Simulation summary

* Sn₂WMoTe₈ (P3m1, no. 156): rev-vdW-DF2 enthalpy of formation -0.03 eV atom⁻¹
* Ag₂CuIn₄ (C2/m, no. 12), at a pressure of 1 GPa: PET-OMat-S (machine-learned potential) average volume per atom 21.7 A^3/atom
* neon (Ne) (Fm3̄m, no. 225), at a pressure of 4 GPa: DFT (LDA) average volume per atom 11.6 A^3/atom
* Fe₅Pb₂Ge (I4/mmm, no. 139): SevenNet-0 (machine-learned potential) single-crystal elastic constant C44 57.84 GPa, Poisson's ratio (Voigt–Reuss–Hill average) 0.399, longitudinal acoustic velocity (polycrystalline average) 3.815 km/s, transverse wave speed c_T in a polycrystalline solid 1.566 km/s, Debye temperature from elastic constants 212.0 K
* C₂As₂F₁₂N₂Te₄ (P2₁/c, no. 14), at a pressure of 8 GPa: rVV10 electron band mass 0.58 m_0
* PdCu₂Ag (P4/mmm, no. 123): PET-OMat-S (machine-learned potential) single-crystal elastic constant C44 74.52 GPa, Poisson's ratio (Voigt–Reuss–Hill average) 0.361, longitudinal acoustic velocity (polycrystalline average) 4.294 km/s, transverse wave speed c_T in a polycrystalline solid 2.003 km/s, Debye temperature from elastic constants 277.5 K
* Sc₅Co₄Pb (P4/mmm, no. 123): DFT-r2SCAN (remark: doubtful) orbital contribution to the magnetic moment of the most magnetic element 0.043 μ_B
* Mg₂CdS₂Te (P3m1, no. 156): DFT-r2SCAN calculated band gap 0.00 eV